Computed values

Compound; Space group; Case; Functional; Remark; Result
gaseous SiHFCl; -; name: chlorofluorosilyl radical; B2GP-PLYP-D3(BJ)//ωB97X-D3(BJ); -; "AIE 8.00 eV; adiabatic electron affinity Eea 1.96 eV"
the gas-phase dissociative ionization e⁻ + BMeF2 → BMeF + F⁺ + 2 e⁻; -; -; PBE0-D3(BJ)//ωB97X-D3(BJ); not checked against measurements; minimum energy thermochemically required for the reaction at 0 K 24.64 eV
gas-phase dissociative electron attachment e⁻ + Ru(EtCp)(CO)2 → Ru(EtCp)(CO)⁻ + CO; -; -; ωB97M-V//ωB97X-D3(BJ); not checked against measurements; minimum energy thermochemically required for the reaction at 0 K 1.05 eV
zinc-blende SiGe; -; C(i), an ordered alloy, charge +1, spin 1/2, about C2v symmetry, nucleus: Si with 4 Ge at 2.38 to 2.40 Å, 5.39 Å from the atom with the most spin, mean of 4 alike; r2SCAN on HSE06 geometries; "sensitive to the k-mesh; rough, as it's sensitive to the k-mesh; the isotropic part lacks core polarization"; "Si-29 contact hyperfine constant -9.69 MHz; anisotropic HF interaction constant b for ²⁹Si (defined by A∥ = a + 2b) -1.69 MHz"
the gas-phase dissociation C3F6 → CF2CFCF2 + F; -; parent molecule: hexafluoropropene; PBE0-D3(BJ)//ωB97X-D3(BJ); not checked against measurements; 0 K bond dissociation energy 4.80 eV
clean Mo(110) surface; -; "surface Mo atom (bonded to H and 10 Mo, and to C of the adsorbate; level with the adsorbate-free surface's top heavy atom) beside reacted AlEt3 (split into C4H10Al (on Mo) and C2H5 (on Mo)), coverage 0.89 per nm²"; PBEsol ΔSCF on r2SCAN+rVV10 geometries; "its lab check passed, but had no case like this; other products may be lower"; "Fermi-referenced Mo 3d5/2 XPS binding energy calibrated to a single measured peak 227.75 eV; Mo 3d5/2 binding energy shift relative to the substrate peak -0.15 eV"
amorphous SiO2 film surface with an areal OH density of 4.1/nm²; -; "MoO2Cl2 adsorbed on a full inhibitor layer of 1,3-diisopropylimidazol-2-ylidene (bound by IiPr + H* → C9H17N2*; 0.7 per nm²), 1.45 nm² cell, gas at 10 Pa"; transition-state theory on rev-vdW-DF2//r2SCAN+rVV10; "not checked against measurements; one patch of a glass that a learned potential made; the slab has a lower form; with estimated vibrations"; log10(equilibrium coverage) of the molecularly adsorbed species at 400 °C, as a fraction of sites and with reactions neglected -4.5
elementary step TaF2(ads) + H(ads) → TaF(ads) + HF(ads) on the Si-terminated (10-12) surface of TaSi2; -; -; harmonic transition-state theory on rev-vdW-DF2; "this method missed its lab check on barriers; the saddle is only one stage's, and another may be higher; DFT didn't follow the whole path"; "log10 of the forward rate constant in s⁻¹ at 200 °C, per site at unit coverages -2.4; log10 of the forward rate constant in s⁻¹ at 300 °C, per site at unit coverages 0.3; log10 of the forward rate constant in s⁻¹ at 400 °C, per site at unit coverages 2.3; 300 °C reverse rate constant per site at unit coverages, log10(k/s⁻¹) 10.0"
the 180° domain wall on (11-20) in wurtzite CuBr; -; the armchair inversion boundary; r2SCAN+rVV10; "not checked against measurements; a lower form on the path isn't counted"; "domain-wall energy -19 mJ/m²; barrier to domain-wall propagation by one step, whole wall moving together 38.2 mJ/m²; critical field for barrierless motion of the entire domain wall at 0 K 21 MV/cm"
bare TiN(100); -; "WCl5 adsorbed on a full inhibitor layer of acetic acid (bound by AcOH → C2H3O2* + ½ H2; 5.6 per nm²), 1.78 nm² cell"; rev-vdW-DF2//r2SCAN+rVV10; "not checked against measurements; the adsorbed precursor is ionized, so this holds only at about one per cell"; molecular adsorption energy, E(surface + molecule) − E(surface) − E(molecule) -1.09 eV
triniobium aluminide; #223; exchange of a host Nb atom with a neighboring Nb vacancy, 3.18 Å jump with fractional vector -0.25, 0.5, -0.25; r2SCAN + a wind-force scattering model; "this method missed its lab check; the lattice has imaginary phonons in one or more functionals; its sign is often wrong in transition metals"; K (= Z*w·ρ, j ∥ jump direction, negative along the electron flow) -54 μΩ-cm
AlN (wurtzite), Mg content 16.7% and Ta content 8.33% of cation sites; -; stress-free, one quasi-random Al36Mg8Ta4N48 cell, uniform polarization reversal through the layered hexagonal structure; HSE06 on r2SCAN+rVV10 geometries; -; calculated Eg (at the transition state) 2.15 eV
isolated N⁰–Ne⁰ atom pair; -; lowest electronic state found, relative to the separate atoms; scalar-relativistic LDA; not checked against measurements; "pair interaction energy at an interatomic distance of 2.2 Å 0.104 eV; pair interaction energy at an interatomic distance of 2.4 Å 0.009 eV; pair interaction energy at an interatomic distance of 2.6 Å -0.021 eV"
4H-silicon carbide; -; Ag(i), net spin 0 μB at charge +1 and 1 μB at charge 0; HSE; "one charge is never the lowest (negative U); one vibration describes it poorly; from an extrapolated curve; such barriers missed their lab check, and real ones can be far lower"; "classical barrier for electron capture at charge state +1 (configuration-coordinate diagram) 0.23 eV; Marcus barrier for conduction-band electron capture by the +1 charge state 0.04 eV; ΔEb for h⁺ capture (Marcus), initial charge state 0 0.39 eV"
gaseous ZrMeF2; -; name: difluoro(methyl)zirconium; CCSD(T)//ωB97X-D3(BJ); not checked against measurements; "vertical ionization energy 7.62 eV; AIE 7.31 eV; EA (vertical) 0.87 eV; adiabatic electron affinity Eea 0.95 eV; vertical detachment energy (VDE) of the anion 0.97 eV"
clean Ru(0001) surface; -; "reaction [C4H9N]H* + HfCp(NMe2)3 → [C4H9N]Hf(C5H5)(NMe2)2* + HNMe2 (HfCp(NMe2)3 = (cyclopentadienyl)tris(dimethylamido)hafnium) at a full inhibitor layer of butylamine (bound by BuNH2 → C4H10N* + ½ H2; 2.5 per nm²), 1.57 nm² cell"; rev-vdW-DF2//r2SCAN+rVV10; not checked against measurements; reaction energy from the separated reactants to the adsorbed products 0.04 eV
WCl6 adsorbed on the W (110) facet; -; -; detailed balance with unit sticking on RPBE//rev-vdW-DF2; "the same calculation in rev-vdW-DF2 missed its lab check on binding energies; some starts fell apart, so it may be short-lived"; "desorption rate constant at 200 °C, log10(k/s⁻¹) -1.0; desorption rate constant at 300 °C, log10(k/s⁻¹) 1.9; desorption rate constant at 400 °C, log10(k/s⁻¹) 3.8"
gas-phase dissociative ionization e⁻ + NiH(dmap) → NiH + dmap⁺ (rearranged) + 2 e⁻; -; dmap: 1-dimethylamino-2-propoxo; B2GP-PLYP-D3(BJ)//ωB97X-D3(BJ); "not checked against measurements; spin-contaminated"; minimum energy thermochemically required for the reaction at 0 K 8.87 eV
a Si dangling bond (backed by three C) near the interface of Al2O3 on 4H-SiC(0001); -; 0.9 Å into the 4H-SiC from interface 1, the Si face, (0001), of 4H-SiC against Al2O3, total charge +1, reaction: Si-H + H on an anion → bare Si + H2; r²SCAN; "one path at one site in one model; the end was held apart, and is no minimum; the H2 is bound to the site; a doubtful saddle; no saddle lies above both ends; the same calculation in HSE06 missed its lab check"; energy of the transition state relative to the final state 0.00 eV
gas-phase reaction Ru(CO)4(PH3) → Ru(CO)3(PH3) + CO; -; -; r2SCAN-D4//PBE0-D3(BJ); this method missed its lab check; enthalpy of bond dissociation at 298 K 148.9 kJ/mol
intermetallic Al3Y; #194; exchange of a host Al atom with a neighboring Al vacancy, 2.74 Å jump with fractional vector -0.43, -0.43, 0; LAK + a wind-force scattering model; "the same calculation in r2SCAN missed its lab check; its sign is often wrong in transition metals"; K (= Z*w·ρ, j ∥ jump direction, negative along the electron flow) -92 μΩ-cm
ZrO2/SiO2/Si(001); -; "Si atom (bonded to 1 O at 1.64 Å and 3 Si at 2.33 to 2.44 Å; 0.6 Å into the Si from the Si/SiO2 interface at the channel's lower face) in a stack"; PBEsol ΔSCF on HSE06 geometries; "atoms' shifts narrowly missed their lab check; one small model of the interface; the frozen core made Si's shifts 12% too large in test molecules"; "EB − ⟨EB⟩ for Si 2p (average taken inside the Si layer) 0.89 eV; Si 2p binding energy shift without final-state screening, measured from the average line inside the silicon 0.54 eV; electronic relaxation contribution to the Si 2p BE shift from the average over interior atoms of the silicon layer 0.35 eV"
ruthenium aluminide; #221; [1-11] step on the (110) surface, unreconstructed, one layer high, from the vicinal (4 3 -1) surface with terraces 8.5 Å wide; RPBE on rescaled PBEsol geometries; the same calculation in r2SCAN+rVV10 missed its lab check; "step energy per repeat unit along the edge 728 meV; step formation energy β per unit length 139.2 meV/Å"
wurtzite ZnO; P63mc; K on Zn's site, net spin 1 μB at charge 0 and 0 μB at charge -1; DD-r2SCAN + one-dimensional multiphonon theory with HSE06 coupling; "from an extrapolated curve; near or past the s-wave limit, so it only shows fast capture; such values missed their lab check badly, and real capture can be far faster"; direct multiphonon-emission cross section for valence-band hole capture at 300 K, q = -1 5.5e-13 cm²